First-principles data

| compound | space group | system | theory | remark | result |
|---|---|---|---|---|---|
| YLi2RbCl6 | #148 | (11-20) facet, 6.5 Å film | DFT (r2SCAN) | - | electron affinity 2.19 eV |
| Ga6RhSr2 | #164 | - | TM | - | DOS near E_F (about ±0.2 eV) 0.454 states/eV per atom |
| SrKBrI2 | #63 | neutral point defect K_Sr, 30-atom cell, from the pure elements | vdW-DF2 | doubtful: it includes the strain energy of another functional's geometry | defect formation energy 3.11 eV |
| BaIrGa2 | R-3m | (11-20) surface, 12.8 Å film | DFT (LDA) | - | workfunction 2.86 eV |